First-principles data

Formula	Space group	Functional	Result
RhNiTi$_{6}$	I4/mmm, No. 139	r2SCAN	magnetic moment 0.00 μB/atom
ScPtCa$_{2}$O$_{6}$	P2$_{1}$/c, No. 14	r2SCAN	elastic stiffness constant C$_{46}$ -0.9 GPa
VTi$_{3}$Te$_{6}$	R-3, No. 148	r2SCAN+rVV10	bulk modulus divided by modulus of rigidity 1.26; longitudinal wave velocity 3.89 km/s; transverse wave speed c$_{T}$ 2.41 km/s; average sound velocity 2.66 km/s; Θ$_{D}$ 270 K; minimum lattice thermal conductivity 0.56 W/mK
Rb2PdBrCl3	Amm2	r2SCAN+rVV10	DOS effective mass m$_{d}$* of the conduction band 1.7 m_0; effective density of states at the conduction band edge at 300 K 5.6e+19 cm⁻³; ΔE to next CB 3.89 eV; hole eff. mass 6.4 m_0; density-of-states mass m$_{d}$* for holes 7.6 m_0; hole effective density of states (Nv) at 300 K 5.2e+20 cm⁻³
WV$_{2}$Se$_{4}$S$_{2}$	P3m1, No. 156	r2SCAN+rVV10	m* of holes parallel to the (001) plane 0.94 m_0; effective hole mass along the crystallographic c axis 14 m_0
Co$_{3}$TeO$_{8}$	P6$_{3}$mc, No. 186	r2SCAN+U	m* of holes parallel to the (001) plane 2.1 m_0; effective hole mass along the crystallographic c axis 17 m_0
V$_{4}$MgO$_{10}$	P-1, No. 2	r2SCAN+U	modulus of rigidity (G) 51.3 GPa; Young's modulus E 125 GPa; ν 0.21; calculated density 3.54 g cm⁻³; hydrostatic bulk modulus 69.2 GPa; universal anisotropy index A^U 0.66
PuSr$_{2}$NaO$_{6}$	P2$_{1}$/c, No. 14	r2SCAN+U	spin splitting between the valence band edges 0.13 eV; energy of the other spin channel's band edge above the conduction band minimum 0.21 eV
Al$_{5}$Cu$_{2}$Ba	Immm, No. 71	r2SCAN	ε$_{2}$ at 0.5 eV excluding the intraband (Drude) term 33; ε$_{2}$ at 0.75 eV excluding the intraband (Drude) term 16; ε$_{2}$ at 1 eV excluding the intraband (Drude) term 15; ε$_{2}$ at 1.25 eV excluding the intraband (Drude) term 25; ε$_{2}$ at 1.5 eV excluding the intraband (Drude) term 26; ε$_{2}$ at 2 eV excluding the intraband (Drude) term 35
VYO$_{3}$	C2/c, No. 15	r2SCAN+U	average volume of yttrium atoms by Bader partitioning 12.4 Å³; average volume of vanadium atoms by Bader partitioning 7.8 Å³; average volume of oxygen atoms by Bader partitioning 12.3 Å³
Ba3Np2VO9	Cc	r2SCAN+U	spin splitting between the valence band edges 0.35 eV; energy of the other spin channel's band edge above the conduction band minimum 0.60 eV
GaNb$_{4}$B$_{2}$P	P-6m2, No. 187	r2SCAN	number of electrons in occupied 4d states per Nb atom 4.1; mean energy of the filled niobium 4d states measured from the Fermi level -2.81 eV; number of electrons in occupied 4s states per Ga atom 1.2; mean energy of the filled gallium 4s states measured from the Fermi level -5.99 eV; number of electrons in occupied 4p states per Ga atom 2.0; mean energy of the filled gallium 4p states measured from the Fermi level -2.33 eV